[optB86b-vdW on r2SCAN geometries] TiN [Fm-3m], antimony diffusion by exchange with a vacancy, on N's site, paired with a vacancy of N (remark: the same calculation in r2SCAN missed its lab check): activation energy of diffusion at a fixed vacancy concentration = 2.82 eV
[r2SCAN meta-GGA] PtAl2 [Fm-3m], rhenium diffusion by exchange with a vacancy, on Al's site, paired with a vacancy of Al (remark: this method missed its lab check; a structure wasn't relaxed in its final electronic state): activation energy of diffusion at a fixed vacancy concentration = 1.78 eV
[RPBE on r2SCAN geometries] MoC [P-6m2], palladium diffusion by exchange with a vacancy, on Mo's site, paired with a vacancy of Mo (remark: the same calculation in r2SCAN missed its lab check): activation energy of diffusion at a fixed vacancy concentration = 2.40 eV
[optB86b-vdW on r2SCAN geometries] TiSi2 [Cmcm], tantalum diffusion by exchange with a vacancy, on Ti's site, paired with a vacancy of Ti, axes a < c < b (remark: the same calculation in r2SCAN missed its lab check; an upper bound): activation energy of diffusion at a fixed vacancy concentration = 5.16 eV
[PBEsol on r2SCAN geometries] Ni3Si [Pm-3m], zirconium diffusion by exchange with a vacancy, on Ni's site, paired with a vacancy of Ni (remark: the same calculation in r2SCAN missed its lab check): activation energy of diffusion at a fixed vacancy concentration = 0.67 eV
[r2SCAN meta-GGA] RuTi [Pm-3m], beryllium diffusion by exchange with a vacancy, on Ru's site, paired with a vacancy of Ru (remark: this method missed its lab check; a structure wasn't relaxed in its final electronic state; an upper bound): activation energy of diffusion at a fixed vacancy concentration = 4.15 eV
[r2SCAN meta-GGA] IrAl [Pm-3m], yttrium diffusion by exchange with a vacancy, on Al's site, paired with a vacancy of Al (remark: this method missed its lab check; the ideal crystal is unstable in this method): activation energy of diffusion at a fixed vacancy concentration = 2.25 eV
[RPBE on r2SCAN geometries] RhAl [Pm-3m], germanium diffusion by exchange with a vacancy, on Al's site, paired with a vacancy of Al (remark: the same calculation in r2SCAN missed its lab check; an upper bound): activation energy of diffusion at a fixed vacancy concentration = 1.68 eV
[PBEsol on r2SCAN geometries] WSi2 [I4/mmm], iron diffusion by exchange with a vacancy, on W's site, paired with a vacancy of W (remark: the same calculation in r2SCAN missed its lab check; may not be converged with the cell's size; an upper bound): activation energy of diffusion at a fixed vacancy concentration = 6.64 eV
[optB86b-vdW on r2SCAN geometries] TaC [Fm-3m], iridium diffusion by exchange with a vacancy, on Ta's site, paired with a vacancy of Ta (remark: the same calculation in r2SCAN missed its lab check): activation energy of diffusion at a fixed vacancy concentration = 4.37 eV
[optB86b-vdW on r2SCAN geometries] ZrSi2 [Cmcm], copper diffusion by exchange with a vacancy, on Zr's site, paired with a vacancy of Zr, axes c < a < b (remark: the same calculation in r2SCAN missed its lab check): activation energy of diffusion at a fixed vacancy concentration = 3.24 eV
[optB86b-vdW on r2SCAN geometries] MoP [P-6m2], germanium diffusion by exchange with a vacancy, on Mo's site, paired with a vacancy of Mo (remark: the same calculation in r2SCAN missed its lab check; a structure wasn't relaxed in its final electronic state; an upper bound): activation energy of diffusion at a fixed vacancy concentration = 3.51 eV
[PBEsol on r2SCAN geometries] Nb2N [P-31m], hafnium diffusion by exchange with a vacancy, on Nb's site, paired with a vacancy of Nb (remark: the same calculation in r2SCAN missed its lab check): activation energy of diffusion at a fixed vacancy concentration = 3.19 eV
[PBEsol on r2SCAN geometries] OsAl [Pm-3m], nickel diffusion by exchange with a vacancy, on Os's site, paired with a vacancy of Os (remark: the same calculation in r2SCAN missed its lab check; an upper bound): activation energy of diffusion at a fixed vacancy concentration = 2.97 eV
[r2SCAN meta-GGA] V2AlC [P63/mmc], Bi migration by the vacancy mechanism, on Al's site, paired with a vacancy of Al (remark: this method missed its lab check; may not be converged with the cell's size): activation energy of diffusion at a fixed vacancy concentration = 0.24 eV
[PBEsol on r2SCAN geometries] RuAl [Pm-3m], chromium diffusion by exchange with a vacancy, on Ru's site, paired with a vacancy of Ru (remark: the same calculation in r2SCAN missed its lab check; an upper bound): activation energy of diffusion at a fixed vacancy concentration = 2.24 eV